Calculated properties

Al8NP7 (#115), at 6 GPa by HSE06 hybrid DFT → theoretical band gap 1.52 eV
Sc2TiGaC (P4/mmm) by DFT (PBEsol) → average DOS within approximately ±0.2 eV of the Fermi level 0.470 states/eV per atom, isotropic shear modulus μ (Hill approximation) 98.93 GPa, polycrystalline Young's modulus (Hill) 234.3 GPa, elastic constant C11 278.4 GPa, elastic constant C12 30.53 GPa, elastic constant C13 47.31 GPa
Mo2Ru4AgAl (#166), -1.2% uniaxial strain along [0001] by PET-OMat-S (machine-learned potential) → lowest q = 0 optical phonon frequency ν_opt (minus sign if imaginary) 112.3 cm^-1
H4SnP2F2 (#12), -3% biaxial strain in the (001) plane, other dimensions held by HSE06+D3(BJ) → lowest q = 0 optical phonon frequency ν_opt (minus sign if imaginary) 62.75 cm^-1
In3GaP4 (#115) by PET-OMat-S (machine-learned potential) → atomic volume 25.0 Å^3/atom
TiRu2Ni (#123) by HSE06 hybrid DFT → atomic volume 12.9 Å^3/atom
Sc5Co4Cu (P4/mmm) by r2SCAN meta-GGA (remark: doubtful: the cells may be in different spin or electronic states, so their differences needn't come from the stated change) → ⟨d_NN⟩ 2.693 Å, unit cell dimension a 3.086 Å
CsAg2F3 (#71) by MS1 → formation energy -1.48 eV atom⁻¹
Sr2RuAlO6 (Fm-3m), +1% biaxial strain in the (001) plane by r2SCAN meta-GGA (remark: not the ground state) → magnetic moment per atom 0.30 μB/atom
Li2MgBr4 (Cmmm) by PBE0 → theoretical minimum vertical band gap 6.538 eV
Hf2CrIn (#65) by HSEsol → theoretical band gap 0.00 eV
La6InAgZn4 (#139), -1.2% uniaxial strain along [001] by DFT (PBEsol) → lowest q = 0 optical phonon frequency ν_opt (minus sign if imaginary) 25.04 cm^-1